Calculated properties

## HgGa4As4S (No. 160), (11-20) slab, t_film = 4.0 Å
PBEsol results
remark: doubtful: the cells may differ in a second way, such as a distortion that only some of them made, so their differences needn't come from the stated change
electron affinity: 3.86 eV

## Cs2PdAuO4 (No. 38)
SevenNet-l3i5 (machine-learned potential) results
formation energy: -0.84 eV/atom

## BaLa2Pt (R-3m), (11-20) surface, 6.3 Å film
r2SCAN results
work function: 2.65 eV

## Nb3Te2 (No. 139), neutral Nb-on-Te antisite, supercell size: 25 atoms, chemical potential limit: Te-rich
PET-OMAD-S (machine-learned potential) results
remark: doubtful: it includes the strain energy of another functional's geometry
formation energy: 3.34 eV

## Mo2ReSSe5 (No. 8)
BEEF-vdW results
density of states within about 0.2 eV of the Fermi level: 0.543 states/eV per atom

## Mn2TiS4 (No. 12), (110) slab, t_film = 9.4 Å
HSE03 results
calculated band gap: 0.00 eV

## In2CuMnS4 (I-42m)
PBEsol results
density of states within about 0.4 eV of the Fermi level: 0.337 states/eV per atom
spin polarisation near the Fermi level: -63.82 %
largest spin moment on one atom: 3.706 μB

## InGa4P4As (Cm), Zn substituting for Ga (site 3 of 4), 1 in 12
HSE06 results
calculated widest gap near the Fermi level: 2.036 eV
calculated gap between filled and empty levels: 0.000 eV

## Ba2LaNbO6 (I4/m)
HSE06 results
calculated widest gap near the Fermi level: 4.595 eV
calculated gap between filled and empty levels: 4.595 eV

## Ba2AuCuAs2 (No. 187)
r2SCAN results
formation energy: -0.99 eV/atom

## KLi2Sb (No. 59)
PBEsol results
remark: without LO-TO splitting
highest zone-center phonon: 397 cm-1

## H2P2ZrO6 (P-3), sheet, 1 layer
rVV10 results
electron effective mass: 1.07 m_e

## NbSnPt2S8 (No. 12), neutral Pt-on-S antisite (site 2 of 4), 24-atom cell, μ_i = μ_i(pure element)
HSE06 results
remark: doubtful: it includes the strain energy of another functional's geometry
formation energy: 0.96 eV

## MgAgCl3 (No. 148), neutral vacant Cl site, calculated in a cell of 40 atoms
r2SCAN results
mean outward shift of the defect site's first shell of neighbours: -0.286 Å
largest shift of a host atom: 1.655 Å

## Sr2CaP4 (No. 43), (010) slab, t_film = 12.8 Å
SCAN results
electron affinity: 2.23 eV

## Ni6TiSiGe3 (No. 187)
HSEsol results
calculated band gap: 0.00 eV